Compound & Space group & System & Method & Remark & Result \\
\hline
AuCu2InS4 & I-42m & - & AM05 & doubtful: the average over energy may be far from the value at the Fermi level itself, and can even change the other way & density of electronic states g(E) within roughly 0.4 eV on either side of the Fermi level 0.566 states/eV per atom \\
monoclinic As2 Nb7 P6 Ta1 & Cm, no. 8 & - & r2SCAN+SOC & - & density of electronic states g(E) within roughly 0.4 eV on either side of the Fermi level 0.224 states/eV per atom \\
cubic Mo3 Ni1 & Pm3̄n, no. 223 & neutral vacancy on the Ni sublattice, 32-atom supercell & optB88-vdW & - & density of electronic states g(E) within roughly 0.4 eV on either side of the Fermi level 1.077 states/eV per atom \\
rhombohedral C4 N1 Ti8 & R3̄m, no. 166 & - & BEEF-vdW & - & density of electronic states g(E) within roughly 0.4 eV on either side of the Fermi level 0.467 states/eV per atom \\
monoclinic Al4 Co3 Cu1 & P2/m, no. 10 & Pt on the Cu site, 1 in every 4 substituted & r²SCAN & - & density of electronic states g(E) within roughly 0.4 eV on either side of the Fermi level 0.480 states/eV per atom \\
cubic Al1 Cu2 Ti1 & Fm3̄m, no. 225 & - & HSE06 & - & density of electronic states g(E) within roughly 0.4 eV on either side of the Fermi level 0.321 states/eV per atom \\
hexagonal Co3 Ru7 & P6̄m2, no. 187 & Ga on the Co site (site 2 of 2), 16.7% Ga doping & r2SCAN+rVV10 & - & density of electronic states g(E) within roughly 0.4 eV on either side of the Fermi level 0.875 states/eV per atom; spin polarisation near the Fermi level -8.54 %; total magnetic moment per cell 7.837 μ_B; max. atomic spin moment ms 1.766 μ_B \\
Rh2PdZn9 & P4/mmm & neutral Zn vacancy (site 4 of 4), 48-atom cell & r²SCAN & - & density of electronic states g(E) within roughly 0.4 eV on either side of the Fermi level 0.381 states/eV per atom \\